| crystal | symmetry | functional | remark | formation energy [eV per atom] | measured |
|---|---|---|---|---|---|
| PtNiGe | I-4m2 | PBEsol | doubtful: it includes the strain energy of another functional's geometry | -0.30 | - |
| LiFe2ZnAs2 | Pmma | MACE-MPA-0 (machine-learned potential) | - | -0.27 | - |
| B20 NiSi | P213 | r²SCAN | - | -0.37 | NiSi (Pnma): formation enthalpy -21.41 kcal/mol, or -0.4642 eV/atom (298 K) |
| Cd2HgSe2S | P3m1 | PBE | - | -0.48 | - |